First-principles data

crystal, theory, remark, log10 of the forward rate constant in s⁻¹ (200 °C), log10 of the forward rate constant in s⁻¹ (300 °C), log10 of the forward rate constant in s⁻¹ (400 °C), "log10 of the backward rate constant in s⁻¹ (300 °C, per site at unit coverages)"
the reaction cyclo[C(CF3)CHC(CF3)OSiHO]* → cyclo[C(CF3)CHC(CF3)OSiO]* + H* on Ir(111), harmonic transition-state theory on rev-vdW-DF2, this method missed its lab check on barriers; the saddle is mainly another motion than the bond's breaking, 5.4, 6.8, 7.8, 7.6